{"compound": "Ta4C2Se2TeS", "space_group": "Cm", "method": "LDA", "density of states within about 0.4 eV of the Fermi level [states/eV per atom]": 0.224}
{"compound": "tetragonal Ti8Ni2AgPd", "space_group": "I4/mmm", "method": "r²SCAN", "density of states within about 0.4 eV of the Fermi level [states/eV per atom]": 0.728, "highest zone-centre vibration of the computed cell [cm⁻¹]": 317.8, "energy of mixing from Ti4NiPd and Ti4NiAg in the P4/mmm structure [meV/atom]": 8.773}
{"compound": "monoclinic Cs4Bi3SbN4", "space_group": "Cm", "method": "HSE06", "remark": "doubtful: it relaxed to a cell whose proportions differ from the given one's by over 8%", "density of states within about 0.4 eV of the Fermi level [states/eV per atom]": 0.574, "energy of mixing from CsBiN and CsSbN in the C2/m structure [meV/atom]": -0.332}
{"compound": "orthorhombic HfNbTa2Ge2", "space_group": "Cmcm", "system": "at a pressure of 10 GPa", "method": "optB88-vdW", "density of states within about 0.4 eV of the Fermi level [states/eV per atom]": 0.468}
{"compound": "tetragonal RhSn2", "space_group": "I4/mcm", "method": "TM", "remark": "doubtful", "density of states within about 0.4 eV of the Fermi level [states/eV per atom]": 0.389}
{"compound": "Y6InGa2P3", "space_group": "C2/m", "method": "LDA", "density of states within about 0.4 eV of the Fermi level [states/eV per atom]": 0.492}
{"compound": "trigonal Mg2CdZn3Se6", "space_group": "P3m1", "method": "PBEsol", "density of states within about 0.4 eV of the Fermi level [states/eV per atom]": 0.238}
{"compound": "orthorhombic Co2RhNi3Mg6", "space_group": "Immm", "system": "(001) plane strained biaxially by +2%", "method": "LDA", "density of states within about 0.4 eV of the Fermi level [states/eV per atom]": 0.982}
{"compound": "B2 CoFe", "space_group": "Pm-3m", "experiment": "ordered moment 2.9 μB (for Fe, ordered alloy, neutron diffraction and magnetometer)", "method": "PBEsol+SOC", "density of states within about 0.4 eV of the Fermi level [states/eV per atom]": 0.915, "largest spin moment on one atom [μB]": 2.740, "largest orbital moment on one atom, in size [μB]": 0.069}
{"compound": "monoclinic Y10BC", "space_group": "C2/m", "method": "HSE12s", "density of states within about 0.4 eV of the Fermi level [states/eV per atom]": 1.163}
{"compound": "orthorhombic Ca4Co2NiPtN4", "space_group": "Fmmm", "method": "OFR2", "density of states within about 0.4 eV of the Fermi level [states/eV per atom]": 0.574, "energy of mixing from Ca2CoNiN2 and Ca2CoPtN2 in the Pmmm structure [meV/atom]": -11.18}
{"compound": "rhombohedral WTe3Se8", "space_group": "R-3m", "method": "rev-vdW-DF2", "density of states within about 0.4 eV of the Fermi level [states/eV per atom]": 0.389}
{"compound": "orthorhombic Ti4ZnPt", "space_group": "Cmmm", "method": "SOGGA", "density of states within about 0.4 eV of the Fermi level [states/eV per atom]": 0.861, "energy of mixing from Ti2Pt and Ti2Zn in the I4/mmm structure [meV/atom]": 6.136}
{"compound": "tetragonal CaY2Ag2Au", "space_group": "I4mm", "method": "r²SCAN+D3(BJ)-ATM", "density of states within about 0.4 eV of the Fermi level [states/eV per atom]": 0.618}
{"compound": "tetragonal Zr6Ti4CuAg", "space_group": "I4/mmm", "method": "HSE06", "density of states within about 0.4 eV of the Fermi level [states/eV per atom]": 0.823}
{"compound": "La3CuNi", "space_group": "Cmcm", "method": "rev-vdW-DF2", "density of states within about 0.4 eV of the Fermi level [states/eV per atom]": 1.195}